Calculated properties

HSE06-D3(BJ)//r2SCAN+rVV10 predicts that the reaction SiH2* → SiH* + H* (decomposition of an adsorbed fragment; the group's H moves to a surface Ge atom that is bonded to its site) bridging neighbouring atoms of two dimers in one row (Ge and Ge) on Ge(001)-(2×1), bare except at the reaction site (surface cell area 2.56 nm²) (remark: r2SCAN+rVV10 missed its lab check on barriers) has an energy barrier of 1.17 eV and a ΔE‡_rev of 0.75 eV.

HSE06 on r2SCAN+rVV10 geometries gives the 180° wall between polar domains on the (10-10) plane of wurtzite Al0.417In0.583N (zigzag-type IDB*, one random solid-solution snapshot, N = 216 sites) (remark: not checked against measurements) a wall energy of 239 mJ/m².

r2SCAN+rVV10 predicts that antipolar orthorhombic (Pbca) HfO2 doped with 18.8 cat.% Ce (fully relaxed, single Hf26Ce6O64 SQS) has a cell volume normalised by the number of cation sites of 34.45 Å3.

rev-vdW-DF2 predicts that the reaction 3 Mo(CO)6(g) + 2 SiHCl3(g) → Mo3Si(s) + SiCl4(g) + 18 CO(g) + 2 HCl(g) (remark: this method missed its lab check, putting depositions too far uphill) has a reaction energy from total electronic energies of 15.47 eV, a Gibbs free energy change at 200 °C for gaseous reactants and products each at 1 bar of 3.68 eV, a Gibbs free energy change at 300 °C for gaseous reactants and products each at 1 bar of 1.44 eV and a Gibbs free energy change at 400 °C for gaseous reactants and products each at 1 bar of -0.77 eV.

ωB97M-V//ωB97X-D3(BJ) gives gaseous GeF3(py) (name: trifluoro(pyridine)germanium) (remark: not checked against measurements) an adiabatic IP of 6.10 eV.

rev-vdW-DF2//r2SCAN+rVV10 predicts that tricarbonyl(cycloheptatriene)molybdenum adsorbed on a full inhibitor layer of aniline (bound by aniline + OH* → C6H6N* + H2O; 4.5 per nm²) on amorphous Al2O3 with 7.2 OH per nm² (1.11 nm² cell) (remark: not checked against measurements; one patch of a glass that a learned potential made; the slab has a lower form) has a molecular E_ads, negative for exothermic adsorption of -0.52 eV.

PBE0-D3(BJ)/SMD//B3LYP-D4 with 12 explicit outer waters predicts that the aqueous equilibrium [TiF3(OH)(H2O)2] ⇌ [TiF3(OH)2]⁻ + H2O + H⁺ (remark: the same calculation in ωB97M-V/SMD missed its lab check; the method's mean absolute error on like measurements is 2.2 log units) has an acid ionization constant (pK_a) at 25 °C of 2.7.

r2SCAN+rVV10 predicts that h-BN-like Al0.83Sc0.17N with 4.17% La substitution on the cation sublattice, layers constrained to be planar (fully relaxed, single Al38Sc8La2N48 SQS) has an effective coordination number of aluminum of 4.4, an average first-shell bond length of Al of 1.964 angstrom, an effective coordination number of lanthanum of 4.9, an average first-shell bond length of La of 2.306 angstrom, an effective coordination number of scandium of 4.8 and an average first-shell bond length of Sc of 2.101 angstrom.

r2SCAN + spin-orbit coupling + Boltzmann transport with a constant relaxation time predicts that LiBi in P4/mmm (r2SCAN structure) (remark: the same calculation in r2SCAN missed its lab check on Hall coefficients for a constant mean free path; a component's sign depends on the scattering that is assumed; so anisotropic that a polycrystal's value can lie far from the mean) has an ordinary R_H (B ∥ a, B → 0, 295 K) of -0.576 ×10⁻¹⁰ m³/C, a low-field ordinary Hall coefficient R_H at 295 K for B ∥ c of -0.840 ×10⁻¹⁰ m³/C and an ordinary R_H at 295 K (low-field limit, directional average, negative if electron-like) of -0.664 ×10⁻¹⁰ m³/C.

DFT-r2SCAN predicts that V_Si near the Si4O5N2/Si(001) interface (0.6 Å into the Si from interface 2, at a site bonded to 2 O + 2 Si, Fermi level at the VBM of Si, against Si) (remark: one site in one model; the defect moves or rebonds away from this site; includes a wider rearrangement of the stack; probably a metastable form; not checked against measurements) has a ΔE_f, charge state -1 of 4.24 eV.

r2SCAN + Boltzmann transport with a constant relaxation time gives the Y-Zn-Sn compound YZnSn in #194 (r2SCAN-relaxed structure) (remark: this method missed its lab check on Hall coefficients for a constant mean free path) an ordinary R_H (B ∥ a, B → 0, 295 K) of -7.76 ×10⁻¹⁰ m³/C, a low-field ordinary Hall coefficient R_H at 295 K for B ∥ c of 8.95 ×10⁻¹⁰ m³/C and an ordinary R_H at 295 K (low-field limit, directional average, negative if electron-like) of -2.19 ×10⁻¹⁰ m³/C.

DFT-r2SCAN gives an O atom (bonded to 4 In; 3.76 Å from the defect) at interstitial H (charge -1; as a hydroxyl; nearest metals In at 2.2 Å, In at 2.4 Å, In at 2.5 Å, In at 3.0 Å and In at 3.4 Å) in In2O3 in the amorphous state (remark: such values missed their lab check; a learned potential made the glass; it may ionize in a larger cell; metals trap two of the electrons, and in HSE06 such forms are almost never as stable as charge +1; the sign means little, as η is near 1) a C_Q (e²qQ/h) of ¹⁷O of 2.36 MHz and a quadrupolar asymmetry of 0.99.

DFT (LDA) predicts that a parallel bilayer of Bi2Se3 on InSe midway between AbbA BcAbC and AbbA CaBcA stacking (bottom-up stacking notation, uppercase anions, strained into a commensurate 1×1 cell) (remark: not checked against measurements) has an energy relative to AbbA BcAbC stacking of 23.84 meV per unit cell, an interlayer spacing d (between the facing atomic planes) of 2.875 angstrom and an electrostatic potential offset between vacuum plateaus (top minus bottom) of -33.0 mV.

optB88-vdW//rev-vdW-DF2 predicts that HCO* → CO* + H* on Ir(111) (remark: not checked against measurements) has a reaction energy at infinite separation of the adsorbed species of -1.07 eV.

r2SCAN+rVV10 predicts that a rearranged F-bearing amorphous SiO2 surface at an adsorbed HF coverage of 4.1 nm⁻² (surface unit cell of 1.45 nm²) (remark: a rebuilt layer, which a real surface needn't reach; one patch of a glass that a learned potential made) has a mean atoms-in-molecules (AIM) charge by Bader partitioning for added H with O coordination number 1 of 0.64 e and a d_H-O (avg.), added H bound to 1 O of 0.975 angstrom.

DD-PBE0 on HSE06 geometries gives a complex of substitutional zinc and substitutional tin (Zn_{Si}–Sn_{Si}) in diamond cubic silicon (charge -1, spin 1/2, about C3v symmetry, nucleus: Si with 4 Si at 2.35 to 2.36 Å, 5.89 Å from the atom with the most spin, mean of 3 alike) a local spin population from Voronoi analysis of 0.030 electrons.

rev-vdW-DF2//r2SCAN+rVV10 gives tricarbonyl(trimethylenemethane)ruthenium adsorbed on a full inhibitor layer of trimethoxy(propyl)silane (bound by Si(nPr)(OMe)3 + H* → SiC5H13O2* + CH4O; 2.0 per nm²) on a-TiO2 slab with 4.1 surface OH per nm² (1.46 nm² surface unit cell) (remark: not checked against measurements; one patch of a glass that a learned potential made) a molecular E_ads, negative for exothermic adsorption of -0.59 eV.

optB88-vdW//rev-vdW-DF2 predicts that the reaction SiI2N(C(CH3)(NCH3))(CH3)* → SiIN(C(CH3)(NCH3))(CH3)* + I* on Sc/Si-terminated ScSi(010) (axes c < a < b) (remark: not checked against measurements; the program warned about an electronic state) has a reaction energy at infinite separation of the adsorbed species of -1.81 eV.

DFT-r2SCAN gives the 180° ferroelectric domain wall parallel to (110) in the polar orthorhombic (Pca2_1) phase of ZrO2 (a twin that exchanges a and b, by the operation (b,-a,-c)) (remark: not checked against measurements) a polarization step across the wall, oxygen staying in its cation tetrahedron of 103.1 μC cm⁻².

harmonic transition-state theory on RPBE//rev-vdW-DF2 gives the reaction Ni(CH3CH(CH2)CH3)Cl* → NiCl* + CH3CH(CH2)CH3* on Al/Ni-terminated NiAl(110) a log10(k_1/s⁻¹), forward step, T = 200 °C of 3.5, a log10(k_1/s⁻¹), forward step, T = 300 °C of 5.1, a log10(k_1/s⁻¹), forward step, T = 400 °C of 6.3 and a log10 of the reverse rate coefficient in s⁻¹ per surface site at 300 °C, for unit coverages of the reacting species of 9.3.

rev-vdW-DF2 gives the sublimation Ti2(C6H18N4Si)2(NMe2)4(s) → Ti2(C6H18N4Si)2(NMe2)4(g) (C6H18N4Si has SMILES CN(C)[Si]([N-2])(N(C)C)N(C)C) (molecular crystal in the P-1 structure, primitive cell of 1 formula unit) (remark: this method missed its lab check on differences between like compounds) a change in zero-point vibrational energy (ZPVE) upon sublimation of -4.1 kJ mol⁻¹.

DFT-r2SCAN gives interstitial H in a non-crystalline In-Ga-Zn mixed oxide (In:Ga:Zn = 3:1:2 by moles of metal) (E_F = E_CBM, μ = ½E(H2)) (remark: a learned potential made the glass; not checked against measurements) a standard deviation across samples of the minimum formation energy over all sites, charge +1 of 0.15 eV and a SD over samples of E_f at the most stable site (q = -1, hydride only at q = -1) of 0.21 eV.

harmonic transition-state theory on r2SCAN+rVV10//rev-vdW-DF2 predicts that the reaction RuO(EtCp)* → RuO* + (EtCp)* on Ru(10-15) (remark: the same calculation in rev-vdW-DF2 missed its lab check on barriers; the barrier may be too low, as DFT didn't follow the whole path) has a log10(k_1/s⁻¹), forward step, T = 200 °C of 8.2, a log10(k_1/s⁻¹), forward step, T = 300 °C of 9.0, a log10(k_1/s⁻¹), forward step, T = 400 °C of 9.7 and a log10 of the reverse rate coefficient in s⁻¹ per surface site at 300 °C, for unit coverages of the reacting species of 6.3.

DFT (LDA) gives wurtzite-type GaN with scandium substituted on 33.3% of the cation sites ((0001)-oriented film at +1% biaxial strain, single Ga32Sc16N48 special quasirandom structure) (remark: the same calculation in r2SCAN+rVV10 missed its lab check) a high-frequency dielectric constant perpendicular to the c axis of 6.20 and a high-frequency dielectric constant parallel to the c axis of 6.40.

a collision-limit estimate on ωB97M-V//PBE0-D3(BJ) predicts that the gas-phase reaction Ta(NEt2)5 → Ta(NEt2)4 + NEt2 (remark: not checked against measurements) has a log10 k_∞ (s⁻¹), upper bound, 200 °C of -5.5, a log10 k_∞ (s⁻¹), upper bound, 300 °C of -0.7 and a log10 k_∞ (s⁻¹), upper bound, 400 °C of 2.6.

B2GP-PLYP-D3(BJ)//ωB97X-D3(BJ) predicts that the gas-phase dissociative ionization e⁻ + Si2H5Cl → SiH3SiHCl + H⁺ + 2 e⁻ (parent molecule: chlorodisilane) (remark: not checked against measurements) has a thermodynamic energy threshold E_thr at 0 K of 17.24 eV.

r2SCAN-D4//ωB97X-D3(BJ) predicts that the gas-phase dissociation InHMe2 → InHMe + CH3 (remark: not checked against measurements) has a bond dissociation energy (BDE) at 0 K of 2.45 eV.

r2SCAN + harmonic transition-state theory gives a •Si≡O_3 centre near the Si(001)/SiO2 interface (model 3) (3.6 Å into the amorphous SiO2 from interface 2, total charge 0, reaction: Si• + HF → Si-F + H) (remark: one path at one site in one model; the released atom ends up bonded, not free; only H's modes are counted; no tunnelling; not checked against measurements) a forward kinetic isotope effect, k_H/k_D, at 125 °C of 4.7 and a forward kinetic isotope effect, k_H/k_D, at 400 °C of 2.6.

scalar-relativistic r2SCAN predicts that an isolated pair of neutral Zr and Pb atoms (lowest electronic state found) has a ΔE from the lowest to the next-lowest electronic configuration found at R = 0.35 Å of 0.55 eV, a ΔE from the lowest to the next-lowest electronic configuration found at R = 0.4 Å of 0.02 eV, a ΔE from the lowest to the next-lowest electronic configuration found at R = 0.45 Å of 0.95 eV, a ΔE from the lowest to the next-lowest electronic configuration found at R = 0.5 Å of 0.46 eV, a ΔE from the lowest to the next-lowest electronic configuration found at R = 0.6 Å of 0.03 eV and a ΔE from the lowest to the next-lowest electronic configuration found at R = 0.7 Å of 0.67 eV.

r2SCAN + T-matrix and Boltzmann transport gives a substitutional sodium impurity at the boron site (Na_{B}) in zinc-blende boron nitride (charge state -2, free-carrier scattering neglected, defect concentration 1 × 10²⁰ cm⁻³) (remark: this method missed its lab check on dopants that give free carriers; the defect's scattering is probably a little low) a lattice thermal conductivity suppression (1 − κ_L/κ_L,0) at 300 K of 58 % and a thermal resistivity increment ΔW (300 K) of 1.7 m K/kW.

HSE06 on r2SCAN+rVV10 geometries gives P21/c ZrO2 with 9.38% of the cations replaced by Mn, charge-balanced by O vacancies at 4.69% site concentration (fully relaxed, single Zr29Mn3O61 SQS) (remark: not checked against measurements; a more distorted form of the stress-free polar phase is lower) a ΔE relative to the polar Pca2_1 phase of -53.1 meV per formula unit.

r2SCAN + dilute-defect thermodynamics gives an aluminum-on-yttrium antisite defect (Al_{Y}) in Al-Y compound Al3Y in #194 (remark: not checked against measurements) an effective energy of formation of the defect at low temperature, stoichiometric crystal of 1.67 eV.